Simulation summary

[rVV10] ZnSb2Te in R3m, substitutional iodine on the tellurium site (I_Te), site fraction 1/7: substitution energy = -0.19 eV
[SOGGA] CaPdSn in P31m, substitutional copper on the palladium site (Cu_Pd) (next to 6 Ca and 3 Sn), site fraction 1/9 (remark: doubtful: it includes the strain energy of another functional's geometry): substitution energy = 1.17 eV